DFT-HSE06 gives a Zn–vacancy defect pair (Zn_Ga–V_O) in ZnGaInO₄ in #10 (ordered alloy) an E_b (positive = bound) for Zn_Ga (q = -1) + V_O (q = +2) ⇌ (Zn_Ga-V_O) (q = +1) of 1.04 eV and an E_b (positive = bound) for Zn_Ga (q = -1) + V_O (q = 0) ⇌ (Zn_Ga-V_O) (q = -1) of 0.23 eV.